Compound, Symmetry, Functional, Volume [Å³/atom]
Ba1 Ga1 O3, "Pm-3m, No. 221", r2SCAN-L, 12.9
MgTi2O4, Fd-3m, PET-OMAD-S (machine-learned potential), 10.7
Al1 Ga1 K2 Se4, "P1, No. 1", PET-OMAD-S (machine-learned potential), 29.1
MgCdCu3Al, P63mc, PET-OMAD-S (machine-learned potential), 14.4